DFT results

Within r2SCAN+rVV10, the reaction O-Ti(OiPr)3* + H2O → O-Ti(OH)(OiPr)2* + iPrOH (co-reactant's ligand exchange; following O-H* + Ti(OiPr)4 → O-Ti(OiPr)3* + iPrOH; the grafted Ti is bonded to two O and one OH of the surface) on hydroxylated monoclinic ZrO$_{2}$ (001) with a bridging OH density of 7.5 nm⁻² (1.07 nm² cell) is found to have a d(Ti–O) of the new bond in the product of 2.02 angstrom.